Calculated properties

Within MACE-MPA-0+D3(BJ) (machine-learned potential), NbScSr₂O₆ (Fm-3m) (remark: without LO-TO splitting) is found to have a top zone-centre optical mode of 830 cm-1. Ir₄Ti₃HfY₂ (C222) (ε_[100] = -1.6%, uniaxial) was studied in r²SCAN (remark: without LO-TO splitting), where its top zone-centre optical mode equals 332 cm-1. purple plague (Al₂Au) was studied in HSE06 (remark: without LO-TO splitting), where its top zone-centre optical mode equals 259 cm-1. Within r²SCAN, CoCuP (F-43m) (remark: without LO-TO splitting) is found to have a top zone-centre optical mode of 357 cm-1.